DFT results

## NiPdGe (space group #129)
DFT (r2SCAN) results
shear modulus of elasticity: 58 GPa
elastic modulus: 157 GPa

## Cu8Cr4Ge7O24 (space group #164)
r2SCAN+U results
shear modulus of elasticity: 66 GPa
elastic modulus: 176 GPa